wurtzite Zn0.67Mg0.33O with Be on 4.17% of the cation sites, stress-free, one quasi-random Zn30Mg16Be2O48 cell, lowest unconstrained path found for polarization reversal in 48 formula units by PBEsol (remark: not checked against measurements) => switching barrier 50.2 meV per formula unit
H/NbSi2(10-12) (adatom, Si-terminated surface, preadsorbed CH3 at 7.8 nm⁻²), 1.53 nm² cell by rev-vdW-DF2 (remark: the surface itself rearranges; may include a further rebuilding of the surface) => net Bader charge on the adsorbate -0.65 e, work function change on adsorption -0.20 eV, highest harmonic wavenumber of the adsorbate 1503 cm-1